Q: What does HSE06 hybrid DFT give for a C dangling bond (backed by three Si, a C adatom on the hollow site) near the interface of SiO2 on the polar faces of 4H-SiC (model 4) (depth 0.4 Å in a-SiO2 from interface 1, on Si-face 4H-SiC (0001)) (remark: one site in one model; this method missed its lab check)?
A: The ε_vert(+1 → 0) − E_VBM of 4H-SiC is 0.68 eV, the lattice relaxation energy following the vertical +1 → 0 transition is 0.51 eV, the ε_vert(0 → +1) − E_VBM of 4H-SiC is -0.23 eV, the lattice relaxation energy following the vertical 0 → +1 transition is 0.40 eV and the ΔQ (+1/0) is 1.1 amu^½ Å.